| crystal | space group | method | volume per atom [Å^3/atom] |
|---|---|---|---|
| inverse spinel nickel gallate | Imma, orthorhombic | r2SCAN+U | 10.3 |
| Pb₂SeS | R3̄m, rhombohedral | r2SCAN+rVV10 | 27.6 |
| W₈Se₉S₁₆ | P3̄, trigonal | r2SCAN+rVV10 | 20.5 |
| Zr2Ru3Sb2 | R3m | r2SCAN | 18.4 |